## GeSiO4 [#20], +1.5% (010) biaxial strain
GGA-PBEsol results
energy relative to the unstrained cell: 0.419 meV/atom
mean in-plane stress, positive in tension: 0.670 GPa

## LaAg3Sb2 [P-3m1], +2.25% shear strain between [1-100] and [11-20]
SevenNet-l3i5 (machine-learned potential) results
energy relative to the unstrained cell: 0.473 meV/atom
shear stress: 0.279 GPa

## Ni8N [Fm-3m], +0.5% uniaxial strain along [001]
GGA-PBEsol results
energy relative to the unstrained cell: 0.134 meV/atom
uniaxial stress, positive in tension: 0.832 GPa

## RuCo2NiAl4 [#123], +2.4% biaxial (100) strain at constant perpendicular cell length
r²SCAN results
remark: doubtful
energy relative to the unstrained cell: 17.89 meV/atom
mean in-plane stress, positive in tension: 9.293 GPa

## platinum(II) sulfide (PtS) [#84], [100], [001] shear strain component = +0.75%
PET-OMat-S (machine-learned potential) results
energy relative to the unstrained cell: 0.148 meV/atom
shear stress: 0.365 GPa

## Ge4Sn4S2Te5Se [P2/m], +1.5% biaxial strain in the (001) plane
GGA-PBEsol results
energy relative to the unstrained cell: 2.787 meV/atom
mean in-plane stress, positive in tension: 1.196 GPa

## RhPdO2 delafossite, -1.6% [0001] uniaxial strain
MACE-MPA-0 (machine-learned potential) results
energy relative to the unstrained cell: 2.289 meV/atom
uniaxial stress, positive in tension: -3.655 GPa

## cubic titanium disulfide, +2% (110) biaxial strain
PET-OMAD-S+D3(BJ) (machine-learned potential) results
energy relative to the unstrained cell: 4.892 meV/atom
mean in-plane stress, positive in tension: 2.199 GPa

## AlNbO4 [P21212], +1% biaxial strain in the (100) plane, other dimensions held
GGA-PBEsol results
energy relative to the unstrained cell: 2.757 meV/atom
mean in-plane stress, positive in tension: 4.821 GPa

## paraelectric barium aluminate, +1.2% (0001) biaxial strain
r²SCAN results
energy relative to the unstrained cell: 2.209 meV/atom
mean in-plane stress, positive in tension: 2.256 GPa

## Mn4CoAl5 [#123], +1% biaxial (001) strain at constant perpendicular cell length
PET-OMat-S (machine-learned potential) results
energy relative to the unstrained cell: 2.871 meV/atom
mean in-plane stress, positive in tension: 3.498 GPa

## Ag12In3Bi [#229], -2.4% [001] uniaxial strain
r²SCAN results
energy relative to the unstrained cell: 0.589 meV/atom
uniaxial stress, positive in tension: -0.203 GPa

## HfTi3O8 [#8], +2% (100) biaxial strain
PET-OMat-S+D3(BJ) (machine-learned potential) results
energy relative to the unstrained cell: 7.864 meV/atom
mean in-plane stress, positive in tension: 5.081 GPa

## L11 PtCu [#166], -1% [11-20] uniaxial strain
EAM (force field) results
energy relative to the unstrained cell: 0.563 meV/atom
uniaxial stress, positive in tension: -1.428 GPa

## PdAu2F5 [#12], -1% [100] uniaxial strain
rev-vdW-DF2 results
energy relative to the unstrained cell: 0.436 meV/atom
uniaxial stress, positive in tension: -1.000 GPa

## Ge3Si2C [#8], +1% (001) biaxial strain
PET-OMat-S (machine-learned potential) results
energy relative to the unstrained cell: 1.900 meV/atom
mean in-plane stress, positive in tension: 1.738 GPa

## Nb2VN3 [R32], +2.4% uniaxial strain along [1-100], other dimensions held
PET-MAD-S 1.6 (machine-learned potential) results
energy relative to the unstrained cell: 9.481 meV/atom
uniaxial stress, positive in tension: 12.30 GPa

## K4HgP2 [R-3m], -0.5% biaxial strain in the (11-20) plane
DFT-LDA results
energy relative to the unstrained cell: 0.236 meV/atom
mean in-plane stress, positive in tension: -0.230 GPa

## TeSe [#1], -0.5% [100] uniaxial strain
rev-vdW-DF2 results
remark: doubtful: it relaxed to a cell whose proportions differ from the given one's by over 8%
energy relative to the unstrained cell: 0.078 meV/atom
uniaxial stress, positive in tension: -0.136 GPa

## V2CO [#194], [0001], [1-100] shear strain component = +1.2%
MACE-MPA-0 (machine-learned potential) results
energy relative to the unstrained cell: 0.010 meV/atom
shear stress: 0.041 GPa

## Zr5Ru4In [#123], +1.2% [100] uniaxial strain
GGA-PBEsol results
energy relative to the unstrained cell: 1.967 meV/atom
uniaxial stress, positive in tension: 2.857 GPa

## Pb2Se3 [#167], -1% (0001) biaxial strain
GFN1-xTB (tight binding) results
energy relative to the unstrained cell: 1.006 meV/atom
mean in-plane stress, positive in tension: -0.694 GPa

## HfZr2Se6 [#163], +2% (0001) biaxial strain
PET-MAD-S 1.6+D3(BJ) (machine-learned potential) results
energy relative to the unstrained cell: 8.068 meV/atom
mean in-plane stress, positive in tension: 2.511 GPa

## HfSnPt2Se8 [#10], +0.75% (001) biaxial strain
r²SCAN+rVV10 results
energy relative to the unstrained cell: 1.095 meV/atom
mean in-plane stress, positive in tension: 1.016 GPa